Calculated properties

| formula | symmetry | system | functional | remark | result |
|---|---|---|---|---|---|
| BaRu<sub>4</sub>Sb<sub>12</sub> | Im-3 | r2SCAN structure | r²SCAN + spin-orbit coupling + Boltzmann transport with a constant relaxation time | the same calculation in r2SCAN missed its lab check on Hall coefficients for a constant mean free path; the mean Hall coefficient's sign depends on the scattering that is assumed | ordinary Hall effect (OHE) coefficient at 295 K (weak field, negative for electrons) -9.65 ×10⁻¹⁰ m³/C |
| non-crystalline In-Ga oxide of metal composition In:Ga = 3:1 | - | Ga atom (bonded to 4 O; 3.98 Å from the defect) at an O vacancy holding one H (charge -1; as H on metal; the missing O was bonded to 2 In and 1 Ga; nearest metals In at 2.0 Å, In at 2.0 Å, In at 3.4 Å, In at 3.4 Å and In at 3.5 Å) | r2SCAN meta-GGA | not checked against measurements; a learned potential made the glass; metals trap two of the electrons, and in HSE06 such forms are almost never as stable as charge +1; without the cell's charged background, about 0.2 eV higher per unit of positive charge; with the core hole its sign may differ | Ga 1s XPS binding energy shift (initial-state approximation) referenced to the mean of all Ga sites in the defect-free film -0.05 eV; initial-state Ga 1s core-level binding energy shift relative to the same atom in the defect-free structure -0.08 eV |
| surface reaction Si<sub>3</sub>H<sub>8</sub>_ad → SiH<sub>3</sub>SiHSiH<sub>3</sub>_ad + H_ad on Si-precovered, Si-terminated C54-TiSi<sub>2</sub>(111) (8.8 Si_ad nm⁻²) | - | 1.36 nm² cell | harmonic transition-state theory on rev-vdW-DF2 | this method missed its lab check on clean surfaces' barriers | log10 of the forward rate constant in s⁻¹ at 200 °C 4.3; log10 of the forward rate constant in s⁻¹ at 300 °C 5.6; log10 of the forward rate constant in s⁻¹ at 400 °C 6.6; log10 of the reverse rate constant in s⁻¹ at 300 °C, per site at unit coverages -0.1; log10 of the reaction probability per gas-surface collision at 300 °C -6.8 |
| pseudomorphic Nb on bare TaC(100) | - | - | rev-vdW-DF2 | the same calculation in r2SCAN+rVV10 missed its lab check on wetting; a stack has a lower form in a 2×2 cell | ΔE<sub>f</sub> (ML 2) per atom vs. unstrained bulk metal 0.18 eV; ΔE<sub>f</sub> (ML 3) per atom vs. unstrained bulk metal -0.23 eV |
| an isolated pair of neutral F and Si atoms | - | lowest electronic state found, head-on collision, by centre-of-mass energy | scalar-relativistic LDA | not checked against measurements | closest-approach distance at 1 eV 1.158 Å; closest-approach distance at 3 eV 1.128 Å; closest-approach distance at 10 eV 1.050 Å; closest-approach distance at 30 eV 0.927 Å; closest-approach distance at 100 eV 0.745 Å; closest-approach distance at 300 eV 0.519 Å |
| wurtzite AlN with C on 4.17% of the anion sites and O on 4.17% of the anion sites | - | stress-free, Al48C2N44O2 cell | r²SCAN+rVV10 | this method missed its lab check | electromechanical coupling factor kt² 7.6 % |
| homogeneous gas-phase protolytic reaction between NbBr<sub>5</sub> and HCOOH producing Nb(HCOO)Br<sub>4</sub> and HBr | - | - | ωB97X-D3(BJ) | - | ΔS‡ (298 K, 1 bar, singlet path, vs. separated reactants) -154.1 J/(mol K); ΔZPVE from the separated reactants to the singlet TS -9.5 kJ mol⁻¹ |
| amorphous InGaZnO4 | - | H atom (neighbours Ga at 1.65 Å (which has 3 O), Zn at 1.75 Å (3 O); nearest O at 2.78 and 2.82 Å) at an O vacancy holding one H (charge +1; as H on metal; the missing O was bonded to 2 Ga and 1 Zn; nearest metals Ga at 1.8 Å, Zn at 1.8 Å, Ga at 2.9 Å, Zn at 3.8 Å and Ga at 3.9 Å) | HSE06 on r²SCAN geometries | such values missed their lab check, which had only other elements; a learned potential made the glass | ²H quadrupole coupling constant C_Q 0.072 MHz; quadrupolar asymmetry parameter η<sub>Q</sub> 0.29 |